Calculated properties

r2SCAN gives SnSi2N4 [Cc, monoclinic] an a-axis length of 6.660 Å, a cell parameter along the b axis of 9.798 Å and a c-axis lattice parameter of 5.827 Å.

HSE06 gives Ga3Al2BAs6 [Cm, monoclinic] an a-axis length of 20.31 Å, a cell parameter along the b axis of 3.904 Å, a c-axis lattice parameter of 6.794 Å, a mass density of 4.724 g/cm3, a ⟨dNN⟩ of 2.325 Å and an interaxial angle β in the conventional cell of 109.3 °.

r2SCAN gives a Te-on-As substitution (Te_As) in zinc indium tin arsenide ZnIn2SnAs4 [I-42m, tetragonal] (1 out of 16) an a-axis length of 6.041 Å, a c-axis lattice parameter of 12.07 Å, a mean distance between the dopant and its 4 nearest neighbours of 2.840 Å and a volume change per atom of 2.443 %.

PBEsol predicts that a Hg-on-Ag substitution (Hg_Ag) (site 1 of 2) in silver fluoride Ag3F8 [P21/c, monoclinic] (8.33% Hg substitution) has an a-axis length of 5.039 Å, a cell parameter along the b axis of 11.38 Å, a c-axis lattice parameter of 7.573 Å, a mean distance between the dopant and its 4 nearest neighbours of 2.246 Å and a volume change per atom of 0.545 %.

PBEsol predicts that intermetallic Ba2Pd4AuSn3 [C222, orthorhombic] has an a-axis length of 6.571 Å, a cell parameter along the b axis of 6.577 Å and a c-axis lattice parameter of 10.78 Å.

r²SCAN+D3(BJ) predicts that a Bi-on-Se substitution (Bi_Se) (site 1 of 4) in HfSeTe [P3m1, trigonal] (1 out of 16) has an a-axis length of 3.856 Å, a c-axis lattice parameter of 26.13 Å, a mean distance between the dopant and its 3 nearest neighbours of 2.997 Å and a volume change per atom of 0.293 %.

r2SCAN gives intermetallic PtNi2Al3 [P-3m1, trigonal] an a-axis length of 4.152 Å, a c-axis lattice parameter of 10.21 Å, a mass density of 8.572 g/cm3, a ⟨dNN⟩ of 2.488 Å and a min. internuclear distance of 2.442 Å.

r2SCAN predicts that intermetallic Ta6V7 [R-3m, rhombohedral] has an a-axis length of 5.014 Å, a c-axis lattice parameter of 27.91 Å, a mass density of 11.82 g/cm3, a ⟨dNN⟩ of 2.625 Å and a min. internuclear distance of 2.492 Å.

r2SCAN gives a Te-on-P substitution (Te_P) in scandium hafnium phosphide Sc2HfP2 [P4/mbm, tetragonal] (1 out of 16) an a-axis length of 7.055 Å, a c-axis lattice parameter of 3.645 Å, a mean distance between the dopant and its 9 nearest neighbours of 2.873 Å and a volume change per atom of 1.758 %.

PBEsol predicts that Ru substituting for Fe (site 1 of 2) in FeSi2 [Cmce] (1 in 8) has an a-axis length of 9.832 Å, a cell parameter along the b axis of 7.758 Å, a c-axis lattice parameter of 7.805 Å, a mean distance between the dopant and its 8 nearest neighbours of 2.408 Å and a volume change per atom of 1.935 %.

HSE06 gives the cesium strontium tin sulfide Cs2SrSn2S4 [C2/m, monoclinic] an a-axis length of 18.18 Å, a cell parameter along the b axis of 4.158 Å, a c-axis lattice parameter of 8.816 Å, a mass density of 4.035 g/cm3, a ⟨dNN⟩ of 2.794 Å and an interaxial angle β in the conventional cell of 117.4 °.

r2SCAN predicts that Ga substituting for Zn (site 1 of 3) in YbZn11 [I41/amd] (1 in 22) has an a-axis length of 10.47 Å, a c-axis lattice parameter of 6.726 Å, a mean distance between the dopant and its 12 nearest neighbours of 2.821 Å and a volume change per atom of 0.635 %.